DFT results

Zn2SnGeO6 (space group R3), +1.6% biaxial strain in the (0001) plane, other dimensions held by MACE-MPA-0 (machine-learned potential) → E_strain 7.758 meV atom⁻¹, average in-plane stress (σ_xx + σ_yy)/2 (tensile > 0) 6.928 GPa
orthorhombic Ti2TaVSi4 (space group Pmmm, orthorhombic) by revTPSS → volume per atom 14 Å^3/atom
orthorhombic Sc2AlN3 (space group Immm, orthorhombic) by SevenNet-l3i5+D3(BJ) (machine-learned potential) → arithmetic mean of the Voigt and Reuss shear moduli 139.9 GPa, polycrystalline Young's modulus (Hill) 342.2 GPa
orthorhombic Ga3P2As (space group Imm2, orthorhombic), +1.2% [001] uniaxial strain by r2SCAN → m_h* (harmonic average over directions) 0.190 m0, E_strain 0.917 meV atom⁻¹, longitudinal stress in uniaxial tension (+) or compression (−) 1.196 GPa
orthorhombic RbNbS3 (space group Amm2, orthorhombic) by SevenNet-l3i5 (machine-learned potential) (remark: without LO-TO splitting) → highest Γ-point phonon frequency 410 1/cm
hcp hafnium, +2% axial strain along [11-20] at fixed cross-section by r2SCAN → ⟨d_NN⟩ 3.128 Å, minimum first-shell distance around Hf 3.128 Å, maximum first-shell Hf–neighbour separation r_max 3.257 Å
orthorhombic Cd2Hg2ZnSe5 (space group Imm2, orthorhombic) by LDA → volume per atom 27 Å^3/atom
rhombohedral Mn2NBr (space group R-3m, rhombohedral) by PBEsol (remark: not the ground state; doubtful: it includes the strain energy of another functional's geometry) → formation energy per atom -0.1 eV per atom